With r2SCAN, we obtain for tetragonal tantalum silicide Ta₃Si₂ [P4/mbm, No. 127] a calculated band gap of 0.00 eV.

Calculations on tetragonal intermetallic YRh₄In₆ [I4̄2m, No. 121] with r2SCAN yield a width of hyperbolic range of 0.00 eV and a mean interband ε2 from 800 to 2500 nm of 45.

Calculations on 3R-molybdenum ditelluride with r2SCAN+rVV10 shifted to the HSE06 gap yield a calculated onset above band gap of 0.24 eV, an onset of direct absorption at 10 per μm of 1.51 eV, a direct absorption at 589 nm of 28 per μm and an efficiency of an ideal solar cell 0.5 μm thick by direct absorption of 25.7 %.

With HSE06, we obtain for ferroelectric lead bismuth niobate a calculated least direct gap of 3.86 eV, a calculated band gap with spin-orbit coupling of 3.31 eV and a calculated least direct gap with spin-orbit coupling of 3.77 eV. In experiments on it, the band gap is 2.88 eV.